DFT results

* Pd9Pt2Sb (P4/mmm): DFT (r2SCAN) Pd 4d PDOS per atom integrated over occupied states 9.3, occupied Pd 4d band centre relative to EF -2.71 eV, Pt 5d PDOS per atom integrated over occupied states 9.0, occupied Pt 5d band centre relative to EF -2.81 eV, Sb 5s PDOS per atom integrated over occupied states 1.6, occupied Sb 5s band centre relative to EF -10.24 eV
* triclinic GaBa2HP4O14 (P-1): DFT (r2SCAN) Ba 5p PDOS per atom integrated over occupied states 6.0, band center ε_5p − E_VBM of occupied Ba states -9.90 eV, Ga 4s PDOS per atom integrated over occupied states 0.5, band center ε_4s − E_VBM of occupied Ga states -7.25 eV, Ga 4p PDOS per atom integrated over occupied states 0.8, band center ε_4p − E_VBM of occupied Ga states -5.23 eV
* cubic InRhRuZr (F-43m): DFT (r2SCAN) In 5s PDOS per atom integrated over occupied states 1.1, occupied In 5s band centre relative to EF -6.75 eV, In 5p PDOS per atom integrated over occupied states 2.2, occupied In 5p band centre relative to EF -3.51 eV
* Ti5GeSb3 (P63/mcm): DFT (r2SCAN) Sb 5s PDOS per atom integrated over occupied states 1.5, occupied Sb 5s band centre relative to EF -10.68 eV, Sb 5p PDOS per atom integrated over occupied states 3.7, occupied Sb 5p band centre relative to EF -4.19 eV
* hexagonal V3Hf2Ge (P63/mmc): DFT (r2SCAN) Hf 5d PDOS per atom integrated over occupied states 3.0, occupied Hf 5d band centre relative to EF -1.66 eV, V 3d PDOS per atom integrated over occupied states 3.9, occupied V 3d band centre relative to EF -1.37 eV, Ge 4s PDOS per atom integrated over occupied states 1.4, occupied Ge 4s band centre relative to EF -9.25 eV
* triclinic C18H10CuN4O4 (P-1): r2SCAN+rVV10 Cu 3d PDOS per atom integrated over occupied states 9.2, band center ε_3d − E_VBM of occupied Cu states -1.93 eV, C 2p PDOS per atom integrated over occupied states 2.5, band center ε_2p − E_VBM of occupied C states -5.37 eV, O 2p PDOS per atom integrated over occupied states 4.7, band center ε_2p − E_VBM of occupied O states -3.23 eV
* tetragonal CuPdSrAs2 (P4/nmm): DFT (r2SCAN) Pd 4d PDOS per atom integrated over occupied states 9.3, occupied Pd 4d band centre relative to EF -3.18 eV, Cu 3d PDOS per atom integrated over occupied states 9.7, occupied Cu 3d band centre relative to EF -3.50 eV, As 4s PDOS per atom integrated over occupied states 1.7, occupied As 4s band centre relative to EF -11.27 eV
* orthorhombic Sn2AlBa2 (Ibam): DFT (r2SCAN) Ba 5p PDOS per atom integrated over occupied states 6.0, occupied Ba 5p band centre relative to EF -13.91 eV, Al 3p PDOS per atom integrated over occupied states 2.2, occupied Al 3p band centre relative to EF -3.41 eV, Sn 5s PDOS per atom integrated over occupied states 1.6, occupied Sn 5s band centre relative to EF -6.72 eV
* monoclinic SnAl2Br8 (C2/m): r2SCAN+rVV10 Al 3p PDOS per atom integrated over occupied states 1.6, Sn 5s PDOS per atom integrated over occupied states 2.0, band center ε_5s − E_VBM of occupied Sn states -4.77 eV, Sn 5p PDOS per atom integrated over occupied states 1.4, Br 4p PDOS per atom integrated over occupied states 5.3, band center ε_4p − E_VBM of occupied Br states -2.07 eV
* SrFeZnGa2 (P4/mmm): DFT (r2SCAN) Ga 4p PDOS per atom integrated over occupied states 2.6, occupied Ga 4p band centre relative to EF -2.63 eV
* orthorhombic IrRh5Mg6 (Immm): DFT (r2SCAN) Rh 4d PDOS per atom integrated over occupied states 8.8, occupied Rh 4d band centre relative to EF -1.72 eV, Ir 5d PDOS per atom integrated over occupied states 8.6, occupied Ir 5d band centre relative to EF -1.87 eV
* monoclinic NiFeSb4 (P2/m): DFT (r2SCAN) Sb 5p PDOS per atom integrated over occupied states 3.3, occupied Sb 5p band centre relative to EF -3.30 eV
* tetragonal Cu3PtPd12 (P4/mmm): DFT (r2SCAN) Pd 4d PDOS per atom integrated over occupied states 9.3, occupied Pd 4d band centre relative to EF -2.66 eV, Pt 5d PDOS per atom integrated over occupied states 9.0, occupied Pt 5d band centre relative to EF -2.96 eV, Cu 3d PDOS per atom integrated over occupied states 9.8, occupied Cu 3d band centre relative to EF -2.01 eV
* monoclinic C20S2F14 (C2/m): r2SCAN+rVV10 C 2p PDOS per atom integrated over occupied states 2.3, band center ε_2p − E_VBM of occupied C states -6.18 eV, S 3p PDOS per atom integrated over occupied states 3.8, band center ε_3p − E_VBM of occupied S states -3.98 eV, F 2p PDOS per atom integrated over occupied states 5.2, band center ε_2p − E_VBM of occupied F states -6.28 eV
* monoclinic CeBaK2O4 (P2/m): DFT (r2SCAN) Ce 4f PDOS per atom integrated over occupied states 0.9, band center ε_4f − E_VBM of occupied Ce states -0.67 eV, O 2p PDOS per atom integrated over occupied states 5.0, band center ε_2p − E_VBM of occupied O states -1.06 eV
* AgZnGaAl2 (P21/m): DFT (r2SCAN) Ag 4d PDOS per atom integrated over occupied states 9.8, occupied Ag 4d band centre relative to EF -5.74 eV, Zn 3d PDOS per atom integrated over occupied states 10, occupied Zn 3d band centre relative to EF -7.81 eV, Ga 4s PDOS per atom integrated over occupied states 1.2, occupied Ga 4s band centre relative to EF -5.90 eV